Calculated properties

According to r2SCAN linear response, Monte Carlo, B2 FeCo (transition: Curie) has a Curie temperature from linear response of 2355 K. Measurements on it find a Curie temperature of 980 °C, or 1253 K (ordered cubic, CsCl type).
According to r2SCAN linear response, Monte Carlo, CoPd2 in Immm (transition: Curie) has a Curie temperature from linear response of 881 K.